Hf2ZrNb3N6 in P3m1 by MACE-MPA-0 (machine-learned potential) → mean atomic volume 11.4 Å³ per atom
WMo$_{2}$Pt$_{6}$ in C2/m, #12, -2.4% uniaxial strain along [001] by PET-OMat-S (machine-learned potential) → mean atomic volume 15.2 Å³ per atom
InScMn$_{2}$O$_{6}$ in P$\bar{3}$m1, #164, -1.2% biaxial strain in the (0001) plane by PBEsol → mean atomic volume 11.0 Å³ per atom
Ru3Cu2NiAl6 in Cmmm by r2SCAN → mean atomic volume 12.9 Å³ per atom
Mg$_{2}$SnTiO$_{6}$ in P4/mmm, #123, at 3 GPa by PBEsol+U → mean atomic volume 11.9 Å³ per atom
CoNi$_{2}$GeSi$_{2}$ in Pm, #6, +1.5% biaxial strain in the (001) plane by PET-OMat-S (machine-learned potential) → mean atomic volume 12.1 Å³ per atom
Fe$_{5}$Co$_{3}$ in Cmmm, #65, -1.5% biaxial strain in the (001) plane by PBE → mean atomic volume 11.2 Å³ per atom
NiCu$_{2}$ in Immm, #71 by r2SCAN → mean atomic volume 11.1 Å³ per atom